| compound | space group | method | formation energy [eV/atom] |
|---|---|---|---|
| Cd2PI | Pna21 | r2SCAN | -0.4 |
| V-Fe-Al compound VFeAl4 | P4/mmm | r2SCAN | -0.2 |
| Ta2Zn3Al14Ge (tantalum zinc aluminum germanide) | P21/m | r2SCAN | -0.1 |
| CrTaO4 (chromium tantalum oxide) | P2/c | r2SCAN | -2.8 |